When CrSe2 in P63/mmc is calculated with r2SCAN+rVV10, the hole effective mass in the ab plane is 1.6 m_0 and the c-axis hole mass mh,c is 0.69 m_0. When GaPdPt2 in Fmmm, orthorhombic is calculated with r2SCAN, the real part of the dielectric function at 633 nm is -2.1 and the ε2 at 633 nm is 38. When CoZrHf2 in Cmcm, orthorhombic is calculated with r2SCAN, the density of states at the Fermi level with spin-orbit coupling is 1.10 per eV per atom and the cohesive energy per atom with spin-orbit coupling (SOC) is 5.72 eV per atom. We ran r2SCAN+U on Ti3O5F in P-1, triclinic and found that its magnetisation μ0M is 0.12 T. When RbAgS2O8 in P-1, triclinic is calculated with r2SCAN, the conduction-band effective mass is 18.00 m_0. When uranium nitride chloride in C2/m, monoclinic is calculated with r2SCAN+rVV10, the calculated band gap is 0.00 eV. When Al5Ag12Ba2 in R-3m, rhombohedral is calculated with r2SCAN, the Ba 5d partial density of states at the Fermi level per eV per Ba atom is 0.87, the Ag 4d partial density of states at the Fermi level per eV per Ag atom is 0.053 and the Al 3p partial density of states at the Fermi level per eV per Al atom is 0.39. Experimentally, Tb4Si3S12 (P21/c) has a density of 4.256 g/cm³ (monoclinic, single crystal, calculated from X-ray cell). We ran r2SCAN on Tb4Si3S12 in P21/c, monoclinic (remark: 4f levels left out) and found that its energy above hull (E_hull) is 0.0 meV/atom and its calculated density is 4.17 g cm⁻³. We ran r2SCAN on NiPd6Cu2 in Fmmm and found that its Ni 3d partial density of states at the Fermi level per eV per Ni atom is 1.18, its Pd 4d partial density of states at the Fermi level per eV per Pd atom is 0.55 and its Cu 3d partial density of states at the Fermi level per eV per Cu atom is 0.22. When MnAg2SbSe4 in Pmn21, orthorhombic is calculated with r2SCAN+rVV10, the average Bader charge of Ag is 0.33 e, the average Bader charge of Mn is 1.10 e, the average Bader charge of Sb is 1.04 e and the average Bader charge of Se is -0.70 e. As measured, FeTaO4 (P42/mnm) has a Curie-Weiss temperature of -456 K. When iron(III) tantalate in C2/m, monoclinic is calculated with r2SCAN, the TCW is -481 K. We ran r2SCAN on K2CdPb in Cmcm and found that its elastic constant C44 is 14.9 GPa, its elastic constant C55 is 6.6 GPa and its elastic constant C66 is 4.6 GPa. We ran r2SCAN+rVV10 on SnScAuSe3 in Pnma, orthorhombic and found that its formation energy from the elements is -0.90 eV per atom. When CuK3Cl5 in I422, tetragonal is calculated with r2SCAN+U+rVV10, the energy above hull (E_hull) is 26 meV/atom and the calculated density is 2.46 g cm⁻³. When TcLa2O5 in I4/m, tetragonal is calculated with r2SCAN shifted to the HSE06 gap, the calculated absorption onset relative to the band gap is 0.02 eV, the direct optical absorption onset E_onset at 10 μm⁻¹ is 3.31 eV, the α_dir(589 nm) is 2.6 per μm and the limiting efficiency of a 0.5-micrometre-thick solar cell based on the direct absorption spectrum is 19.7 %. We ran r2SCAN on Ga9Pt2Ba3 in Immm, orthorhombic and found that its unscreened Drude plasma frequency ħω_p is 3.35 eV, its minimum unscreened plasma energy over polarizations is 3.13 eV, its lowest plasmon energy is 11.89 eV, its localised surface plasmon Q factor (−ε1/ε2) for 633 nm light is 0.09, its total solar absorptance of an opaque surface is 42 % and its visible light transmittance of a 10 nm film is 22 %.